compound, space group, case, theory, extinction ratio of the wire grid at 365 nm [dB], transmission of the wire grid at 365 nm [%]
Ti3Pd4, R-3, "gap: HSE06, wavelength: 365, period: 100, width: 30, height: 200", "Meep, on r2SCAN", 57.5, 54
CuTi4Se8, C2/m, -, "Meep, on r2SCAN+rVV10", 27.9, 66
BaTl2, P6_3/mmc, -, "Meep, on r2SCAN", 25.1, 68
BaCoO2, P3_121, -, "Meep, on r2SCAN with the gap of HSE06", 3.6, 87
B, Pnnm, -, "Meep, on r2SCAN with the gap of HSE06", 14.3, 76
alpha-SnO, P4/nmm, -, "Meep, on r2SCAN+rVV10", 25.4, 67
Mn3Co3Ga2, Pmmm, -, "Meep, on r2SCAN", 26.9, 66
Gd5Bi3, P6_3/mcm, "gap: HSE06, wavelength: 365, period: 100, width: 30, height: 150", "Meep, on r2SCAN", 28.5, 65